Simulation summary

Q: What does an independent-particle absorption spectrum (r2SCAN+rVV10, shifted to HSE06's gap) give for Rb$_2$CuTaS$_4$ [Fddd, no. 70]?
A: The 589 nm birefringence is 0.227, the index of refraction n for 589 nm light is 2.26 and the calculated absorption onset offset E$_{onset}$ − E$_g$ is 0.35 eV.

Task: estimate the an independent-particle absorption spectrum (r2SCAN, shifted to HSE06's gap) result for TiNbSbO$_6$ [P2$_1$/c, no. 14].
Answer: 589 nm birefringence 0.129, index of refraction n for 589 nm light 2.46 and calculated absorption onset offset E$_{onset}$ − E$_g$ 0.22 eV